First-principles data

Crystal; Space group; Case; Functional; Remark; Result
Ni4Mn2Zr3; No. 2; (10-1) surface plane; DFT-r2SCAN; -; specific surface energy 2.03 J/m^2
MnCu2Te3; No. 11; -; r2SCAN+rVV10; -; E_form -0.23 eV per atom
TaCu3Te2S2; No. 35; (201) surface plane; DFT-r2SCAN; may be polar; specific surface energy 0.61 J/m^2
Zn5Te4Se; No. 44; (100) surface plane; r2SCAN+rVV10; -; IP 5.50 eV
CuSbAs2; No. 122; -; HSE06+D3; -; average volume per atom 23.1 Å³/atom
MnP-type NiSi; Pnma; -; DFT-r2SCAN; -; "Wulff shape elongation 1.08; flatness of the Wulff construction 1.08; fraction of the Wulff shape covered by the predominant {hkl} family 25 %; weighted surface energy of the Wulff shape 1.853 J/m^2; formation energy of a 5-nanometer particle -0.303 eV per atom; sphericity (Wulff construction) 0.96"
AlGaSb2; No. 160; -; r2SCAN+rVV10; -; "hydrogenic donor binding energy 4.8 meV; a_B* of a hydrogen-like donor 109.7 Å; ε_static (point-charge screening) 13.7"
alpha-europium(II) metaborate; -; -; DFT-r2SCAN; the magnetic order is undecided; magnetic moment 1.00 μB/atom